NpSr2Rb2O6 (C2/m) by DFT (r2SCAN) → site moments (Np) 1.03 μB